## AgWP₂Se₆ (space group C2)
rev-vdW-DF2 results
formation energy: -0.04 eV atom⁻¹

## PtCoNi₆ (space group P4/mmm)
DFT-PBEsol results
formation energy: -0.02 eV atom⁻¹

## Pt₅InP (space group P4/mmm)
PET-OMat-S (machine-learned potential) results
formation energy: -0.45 eV atom⁻¹

## 2H-AlP
DFT-PBEsol results
formation energy: -0.58 eV atom⁻¹
lab value: AlP (F-43m): formation enthalpy -39.8 kcal/mol (298 K)

## VPt3SSe7 (space group P3m1)
r2SCAN+D3(BJ)-ATM results
remark: doubtful: it includes the strain energy of another functional's geometry
formation energy: -0.55 eV atom⁻¹

## Pb₅STe₄ (space group R3m)
WC results
remark: doubtful: it includes the strain energy of another functional's geometry
formation energy: -0.15 eV atom⁻¹

## TiTaAl4 (space group Amm2)
PW91 results
remark: doubtful: it includes the strain energy of another functional's geometry
formation energy: -0.34 eV atom⁻¹

## PbSnF₄ (space group C222₁), started as C2221 (form 1)
DFT (LDA) results
formation energy: -2.53 eV atom⁻¹

## YMn₃Hf₃Ge₆ (space group P6mm)
AM05 results
remark: doubtful: it includes the strain energy of another functional's geometry
formation energy: -0.31 eV atom⁻¹

## Hf₂N₂O (space group P1̄)
MS2 results
remark: doubtful: it includes the strain energy of another functional's geometry
formation energy: -2.25 eV atom⁻¹

## Ce2TiO6 (space group P-3m1)
r2SCAN+rVV10 results
remark: doubtful: it includes the strain energy of another functional's geometry
formation energy: -3.53 eV atom⁻¹

## PbSi3C3Sn (space group R3m)
rev-vdW-DF2 results
formation energy: -0.02 eV atom⁻¹